Calculated properties

Within LDA, Hg2Zn3S5 (space group Cm) is found to have a calculated energy gap of 0.44 eV. The point defect Re_{Ir} in rutile-type iridium dioxide (on 1 of 8 sublattice sites) was studied in r²SCAN (remark: doubtful), where its net spin magnetisation per cell equals 0.727 μB. Au3Ga2Al (space group Pmmn) was studied in r2SCAN+SOC, where its calculated energy gap equals 0.00 eV. Within HSE06, Sn3GeO4 (space group P1) is found to have a calculated energy gap of 2.31 eV. The (101) facet of Mg4In5Ga (space group P4/mmm) (thickness t = 12.8 Å) was studied in GGA-PBEsol (remark: doubtful: the cells may differ in a second way, such as a distortion that only some of them made, so their differences needn't come from the stated change), where its E_vac − E_F equals 3.77 eV. Within LDA, YRh2Ga2 (space group P4/nmm) is found to have a calculated energy gap of 0.00 eV. Within GGA-PBEsol, the point defect Ti_{Zr} in Hf3Zr3In (space group P63/m) (on 1 of 12 sublattice sites) is found to have an energy of substitution of 0.23 eV. Hf4Ru7Ge6 (space group Im-3m) was studied in SG4, where its N(E) within ~0.4 eV of E_F equals 0.572 states/eV per atom.